DFT results

formula; symmetry; case; method; remark; result
Σ83 (735)[11-2] symmetric tilt grain boundary in diamond-cubic Ge; -; -; r2SCAN meta-GGA; may depend on the cell's size; radius of the largest interstitial hole, to the nearest nucleus 2.93 Å
wurtzite GaN with 8.33% of the anions replaced by As; -; unstrained Ga48N44As4 supercell; DFT-LDA; not checked against measurements; longitudinal sound speed along c at open circuit 7.75 km/s
excess Ir atom in non-crystalline TiN; -; starting positions at the largest voids, after relaxation, mean over sites; r2SCAN meta-GGA; a learned potential made the glass; "Bader charge of Ir (at rest) -0.66 e; Bader volume of Ir (at rest) 19.4 Å³; magnetic moment of Ir (at rest) 0.0 μB; distance from Ir to its nearest atom (at rest) 2.02 Å"
AsGeSe; Pnna, #52; Cu_i; r2SCAN+rVV10; -; "distance from the Cu atom to its nearest neighbour, Se (charge +1) 2.34 Å; distance from the Cu atom to its nearest neighbour, Se (charge -1) 2.36 Å"
Si on S's site in free-standing monolayer 1T-HfS2; -; -; HSE06 hybrid DFT; "a shallow level, mostly set by the cell's size; depends on the cell's size; one charge is never the lowest in HSE06 (negative U); such values missed their lab check"; "transition level above valence band (+2/+1) 1.57 eV; transition level below conduction band (+2/+1) 0.62 eV; transition level relative to the vacuum level (+2/+1) -5.49 eV"
HCOOH(ads) → HCO(ads) + OH(ads) on Cl-covered Mo(110), initial Cl coverage 5.3 atoms nm⁻²; -; surface cell area 1.12 nm²; harmonic transition-state theory on rev-vdW-DF2; "this method missed its lab check on clean surfaces' barriers; the layer rearranges into a higher form than its reference, and a lower one may exist; any barrier to entering the layer is left out"; log10 of the reaction probability per collision from the gas (300 °C, if the layer doesn't block it) 0.0
HI adsorbed on Si-terminated NiSi2(111); -; -; rev-vdW-DF2; "this method missed its lab check on binding energies; some starts fell apart, so it may be short-lived"; "harmonic free energy of adsorption at 10 Pa (200 °C) 0.76 eV; harmonic free energy of adsorption at 10 Pa (300 °C) 0.97 eV; harmonic free energy of adsorption at 10 Pa (400 °C) 1.18 eV"
wurtzite Al0.83Sc0.17N containing 12.5 at.% indium relative to total cations; -; zero pressure, single Al34Sc8In6N48 SQS realization, lowest switching path found with all atoms free to move independently, 48 f.u.; HSE06 on r2SCAN+rVV10 geometries; -; calculated band gap (at the transition state) 3.85 eV
nickel monoaluminide (NiAl); Pm-3m, #221; randomly distributed substitutional Al on Ni sites, c = 11.8/100 per lattice site, or 24% relative to Ni sites only; DFT (PBEsol); a cell changed shape, which a film might not allow; "density 5.11 g/cm³; volume change from the perfect crystal with as many sites (uncertain by 0.5 points or more) 8.8 %"
reactant complex of the gas-phase oxidative addition Rh(C2H4)(acac) + Si2H6 → Rh(C2H4)(SiH3)2(acac); -; "singlet; acac: acetylacetonate"; PW6B95-D3(BJ)//ωB97X-D3(BJ); not checked against measurements; enthalpy at 298 K relative to the separated reactants -162.3 kJ/mol
single molybdenum adatom on Ta(110) whose surface layer is a quarter Pb; -; -; transition-state theory on RPBE with r2SCAN+rVV10's prefactor; "not checked against measurements; the adatom is metastable, as it's lower once it enters or rearranges the surface; the added element's arrangement is assumed; the prefactor is assumed, and may be tenfold off"; "rate per path of exchange with a surface atom (25 °C) 760 s⁻¹; rate per path of exchange with a surface atom (100 °C) 66000 s⁻¹; rate per path of exchange with a surface atom (250 °C) 1.1e+07 s⁻¹; rate per path of exchange with a surface atom (400 °C) 1.8e+08 s⁻¹"
dissociative attachment process e + Si(SiH3)Cl → Cl + Si(SiH3)⁻ in the gas phase; -; -; r2SCAN-D4//ωB97X-D3(BJ); not checked against measurements; thermochemical threshold energy at 0 K 2.33 eV
wurtzite Al0.67Sc0.33N containing 12.5 at.% gadolinium relative to total cations; -; unstressed single-domain crystal, disorder represented by a single Al26Sc16Gd6N48 quasirandom cell; r2SCAN meta-GGA; not checked against measurements; "elastic constant C11 258 GPa; elastic constant C12 142 GPa; elastic constant C13 125 GPa; elastic constant C33 193 GPa; elastic constant C44 92 GPa"
gaseous YCp2(iBu); -; -; PBE0-D3(BJ); -; "shortest Y-C distance (centre to ligand) 2.367 Å; longest Y-C distance (centre to ligand) 2.636 Å; intrinsic atomic orbital charge on the central Y 1.20 e; Bader charge on the central Y 1.92 e"
splitting of the silicon–nitrogen bond of Si(OH)2-NH in the Si(OH)2NH(SiH2NH)2 ring, a molecular model of silicon nitride, through H3O⁺-mediated acid hydrolysis in water; -; 3 added explicit waters, c(etchant) = 1 mol/L, along the associative path; LC-ωPBE-D3(BJ)/SMD//B3LYP-D4; "this method missed its lab check; in ωB97M-V/SMD it lies below a neighboring minimum, so is no barrier from that side"; "Gibbs energy of the second transition state relative to the separated reactants (2 H transfers, 25 °C) 32.0 kJ/mol; Gibbs energy of the third transition state relative to the separated reactants (Si-N breaks, 25 °C) 44.5 kJ/mol"
Rh(C2H4)2(acac) adsorbed on Rh(111); -; acac: acetylacetonate; r2SCAN+rVV10//rev-vdW-DF2; "the same calculation in rev-vdW-DF2 missed its lab check; the slab's lower magnetic state isn't used"; "adsorption energy (negative if bound) -3.12 eV; formation energy (against Rh(s), CH4(g), H2O(g) and H2(g)) 8.03 eV"
H-terminated Si(100)-(2×1), one H per surface dimer atom; -; methoxo(methyl)bis(methylcyclopentadienyl)hafnium adsorbed, 1.18 nm² supercell; transition-state theory on rev-vdW-DF2//r2SCAN+rVV10; not checked against measurements; log10 of the rate constant of molecular desorption in s⁻¹ (150 °C) 12.1
scandium trialuminide (Al3Sc); Pm-3m, #221; B hopping between interstitial positions; PBEsol on rescaled r2SCAN geometries; not checked against measurements; "migration barrier for diffusion in three dimensions (without zero-point energy) 1.63 eV; migration barrier for diffusion in three dimensions (with zero-point energy from r2SCAN) 1.58 eV"
amorphous InGaZnO4 of low density (5.24 g/cm³); -; "O atom (bonded to 1 In and 2 Ga; 2.52 Å from the defect) at an O vacancy holding one H (charge -1; as H on metal; the missing O was bonded to 2 Ga and 1 Zn; nearest metals Ga at 1.4 Å, Ga at 1.4 Å, Zn at 1.9 Å, Ga at 3.8 Å and In at 3.8 Å)"; HSE06 on r2SCAN geometries; "such values missed their lab check; a learned potential made the glass; metals trap two of the electrons, and in HSE06 such forms are almost never as stable as charge +1"; quadrupole coupling C_Q of ¹⁷O 5.16 MHz
the reaction Ru(PhEt)(chd)* + O* → Ru(cyclo[CH2CHCHCHCHCH])(PhEt)* + OH* on Ru(0001) precovered with 5.0 O per nm²; -; 1.59 nm² cell, PhEt: ethylbenzene, chd: 1,3-cyclohexadiene; rev-vdW-DF2; this method missed its lab check on clean surfaces' barriers; activation barrier from the separately adsorbed reactants 2.03 eV
a-SiO2 (4.1 Si-CH3/nm²); -; "surface Si atom (bonded to 3 O, and to C of the adsorbate; 1.9 Å below the adsorbate-free surface's top heavy atom) beside reacted 3-hexyne (turned into C7H13 (with CH3 from the slab, on Si)), adsorbate coverage of 0.69 per nm²"; r2SCAN ΔSCF on r2SCAN+rVV10 geometries; "its lab check passed, but had no case like this; one small patch, and a learned potential made the glass; other products may be lower"; "core-level Si 2p3/2 binding energy (from the vacuum level of the adsorbate-free surface, calibrated to one measured line) 107.20 eV; core-level Si 2p3/2 binding-energy shift (relative to the substrate's own line) -0.89 eV; initial-state part of the Si 2p3/2 shift (relative to the substrate's own line) -0.56 eV; final-state (screening) part of the Si 2p3/2 shift (relative to the substrate's own line) -0.33 eV"
Al3Lu; Pm-3m, #221; Lu_i, most favourable hollow-site position identified, excluding dumbbell configurations; PBEsol + dilute-defect thermodynamics with r2SCAN vibrations; not checked against measurements; "log10 of the equilibrium concentration per lattice site at 400 °C (stoichiometric crystal) -24.9; log10 of the equilibrium concentration per lattice site at 400 °C (0.2 at.% excess Al) -31.4; log10 of the equilibrium concentration per lattice site at 400 °C (0.2 at.% excess Lu) -17.0"
gas-phase dissociative electron attachment e⁻ + TeH(vinyl) → Te(vinyl) + H⁻; -; -; r2SCAN-D4//ωB97X-D3(BJ); not checked against measurements; thermochemical threshold energy at 0 K 1.92 eV
molybdenum phosphide (MoP); P-6m2, #187; vacancy-mediated Al diffusion, replacing phosphorus, with a phosphorus-site vacancy as its partner; PBEsol on r2SCAN geometries; not checked against measurements; solute-vacancy binding energy (positive if they attract) -0.02 eV
bare W(110) slab; -; "reaction Hf(MeCp)2Me(OMe) → Hf(MeCp)2(OMe)* + Me* (Hf(MeCp)2Me(OMe) = methoxo(methyl)bis(methylcyclopentadienyl)hafnium) at a full inhibitor layer of acetic acid (bound by AcOH → C2H3O2* + ½ H2; 7.4 per nm²), 1.48 nm² supercell"; rev-vdW-DF2//r2SCAN+rVV10; "not checked against measurements; from a constrained structure, not a true saddle"; "transition-state energy (relative to the separated reactants) 6.77 eV; shift of the transition-state energy by the inhibitor (inhibited less uninhibited surface, each at its best site) 9.32 eV"
an isolated pair of neutral Cl and Cd atoms; -; lowest electronic state found, head-on collision, by centre-of-mass energy; scalar-relativistic CCSD(T); not checked against measurements; "distance of closest approach (at 1 eV) 1.853 Å; distance of closest approach (at 3 eV) 1.753 Å; distance of closest approach (at 10 eV) 1.567 Å; distance of closest approach (at 30 eV) 1.332 Å; distance of closest approach (at 100 eV) 1.043 Å; distance of closest approach (at 300 eV) 0.807 Å"
pristine monoclinic HfO2(-111); -; "N atom (in H6NSi2; bonded to 2 Si, and to Hf of the surface) of reacted trisilylamine (split into SiH3 (on O) and H6NSi2 (on Hf)), adsorbate coverage of 0.76 per nm²"; r2SCAN on r2SCAN+rVV10 geometries; other products may be lower; "Bader charge of N (ground state) -2.15 e; Bader charge of N (with the core hole, counting its charge) -1.64 e; adsorbate's gain of Bader electrons with the core hole (which overstates the charge transfer) 0.25"
wurtzite GaN; P63mc; As on N's site next to a vacancy of Ga, net spin 0 μB at charge -1 and 1 μB at charge -2; HISS; "the same atoms are lower as another defect; a lower electronic state was found; one charge is never the lowest (negative U); such values missed their lab check"; "relaxation energy (charge -1, from the geometry of charge -2) 0.73 eV; Huang Rhys factor (charge -1, from the geometry of charge -2) 20; effective phonon energy (charge -1, along the -1/-2 configuration coordinate) 31 meV; relaxation energy (charge -2, from the geometry of charge -1) 1.17 eV; Huang Rhys factor (charge -2, from the geometry of charge -1) 43; effective phonon energy (charge -2, along the -1/-2 configuration coordinate) 25 meV"
Ir(111) (clean surface); -; "surface Ir atom (bonded to 9 Ir, and to Ta of the adsorbate; 0.1 Å above the adsorbate-free surface's top heavy atom) beside the adsorbed product of the step TaCl5 → TaCl4* + Cl*, adsorbate coverage of 0.98 per nm²"; r2SCAN ΔSCF on r2SCAN+rVV10 geometries; "its lab check passed, but had no case like this; the product may have lower forms"; "core-level Ir 4f7/2 binding energy (from the Fermi level, calibrated to one measured line) 60.69 eV; core-level Ir 4f7/2 binding-energy shift (relative to the substrate's own line) -0.12 eV; initial-state part of the Ir 4f7/2 shift (relative to the substrate's own line) -0.37 eV; final-state (screening) part of the Ir 4f7/2 shift (relative to the substrate's own line) 0.25 eV"
gas-phase reaction SeMe(vinyl) → SeMe + vinyl; -; -; a collision-limit estimate on ωB97M-V//PBE0-D3(BJ); not checked against measurements; "log10 of an upper bound on the high-pressure rate constant in s⁻¹ (200 °C) -14.6; log10 of an upper bound on the high-pressure rate constant in s⁻¹ (300 °C) -8.8; log10 of an upper bound on the high-pressure rate constant in s⁻¹ (400 °C) -4.8"
amorphous multicomponent oxide with In, Ga and Zn cations in a mole ratio of 2:1:2; -; "O atom (bonded to 1 In, 1 Ga and 1 Zn; 1.77 Å from the defect) at interstitial H (charge +1; as a hydroxyl; nearest metals Zn at 2.4 Å, In at 2.5 Å, Ga at 2.5 Å, Ga at 2.5 Å and Zn at 2.6 Å)"; r2SCAN meta-GGA; "not checked against measurements; a learned potential made the glass; without the cell's charged background, about 0.2 eV higher per unit of positive charge; with the core hole its sign may differ"; "initial-state O 1s binding-energy shift (relative to its element's mean in the defect-free film) 0.26 eV; initial-state O 1s binding-energy shift (relative to the same atom without the defect) 0.23 eV"
tetragonal (P42/nmc) Hf0.5Zr0.5O2 with Sc on 12.5% of the cation sites and Nb on 12.5% of the cation sites; -; stress-free, one quasi-random Hf12Zr12Sc4Nb4O64 cell; r2SCAN+rVV10; this method missed its lab check; "mean static permittivity (at fixed strain) 51.2; lowest principal static permittivity (at fixed strain) 19.1; middle principal static permittivity (at fixed strain) 56.4; highest principal static permittivity (at fixed strain) 78.1"